{"compound": "(100) intermetallic MgLa2Y surface", "space_group": "C2/m", "system": "13.1 Å film", "method": "r2SCAN+SOC", "work function [eV]": 3.06}
{"compound": "lanthanum platinum germanide (LaPtGe3)", "space_group": "P2/m", "system": "(100) face, 12.7 Å film", "method": "HSE06 hybrid DFT", "work function [eV]": 4.13}
{"compound": "Ca4La", "space_group": "R-3m", "system": "(11-20) surface, 5.7 Å film", "method": "vdW-DF-C09", "work function [eV]": 1.60}
{"compound": "(001) intermetallic MgAu6Zn5 surface", "space_group": "Immm", "system": "13.1 Å film", "method": "r2SCAN+SOC", "work function [eV]": 4.82}
{"compound": "V4Rh5", "system": "(100) film, about 8 Å thick ({110} on the underlying cubic axes)", "method": "DFT (PBEsol)", "work function [eV]": 4.38}
{"compound": "(100) intermetallic ScPd4Au3 surface", "space_group": "I4/mmm", "system": "6.1 Å film", "method": "HISS", "work function [eV]": 4.63}
{"compound": "Ba2SrCa", "space_group": "R3m", "system": "(11-20) surface, 6.2 Å film", "method": "rev-vdW-DF2", "work function [eV]": 2.44}
{"compound": "(11-20) intermetallic CoPdNi5 surface", "space_group": "R3m", "system": "5.0 Å film", "method": "vdW-DF-C09", "work function [eV]": 4.47}
{"compound": "(001) intermetallic TaW2Mo8 surface", "space_group": "C2/m", "system": "11.9 Å film", "method": "HSE06 hybrid DFT", "work function [eV]": 3.99}
{"compound": "YRhAl4Ge2", "space_group": "R-3m", "system": "(11-20) surface, 6.1 Å film", "method": "HSE06 hybrid DFT", "work function [eV]": 4.38}
{"compound": "(100) intermetallic Ir3Co surface", "space_group": "Imm2", "system": "6.7 Å film", "method": "BEEF-vdW", "work function [eV]": 5.02}
{"compound": "W2Se3Te", "system": "S substituting for Se (site 1 of 3) in a sheet, 5.56% S", "method": "DFT-LDA", "remark": "doubtful: the result may owe much to the strain of another method's geometry", "work function [eV]": 5.26}
{"compound": "intermetallic WCr", "system": "(001)-cut slab, about 12 Å thick, with Ta for the outermost W", "method": "DFT-LDA", "work function [eV]": 4.52}
{"compound": "(11-20) C2GaNb4P surface", "space_group": "P-6m2", "system": "6.4 Å film", "method": "DFT (PBEsol)", "work function [eV]": 3.78}
{"compound": "(100) BaOSb2Sr3 surface", "space_group": "I4mm", "system": "12.4 Å film", "method": "r2SCAN+D4", "work function [eV]": 2.87}
{"compound": "(10-10) intermetallic YNi4GaAl2 surface", "space_group": "R-3m", "system": "5.8 Å film", "method": "HSEsol", "work function [eV]": 4.00}